Simulation summary

## dissociation of Mo(CO)2(PF3)⁺ into Mo(CO)(PF3) and CO⁺ in the gas phase
ωB97M-V//ωB97X-D3(BJ) results
remark: not checked against measurements; a ground state's spin is unsure
dissociation energy D_0: 8.89 eV

## Co(CH3CH(CH3)NCHCHNC(CH3)CH3) fragment adsorbed on the (110) surface of CoAl terminated by both aluminum and cobalt
rev-vdW-DF2 results
closest Co(ads)–Al(surf) contact: 2.26 angstrom
nearest-neighbour distance from adsorbate Co to surface Co: 2.41 angstrom
closest C(ads)–Co(surf) contact: 2.06 angstrom
closest C(ads)–Al(surf) contact: 2.48 angstrom
closest N(ads)–Co(surf) contact: 1.94 angstrom
longest C–C bond in the adsorbed species: 1.53 angstrom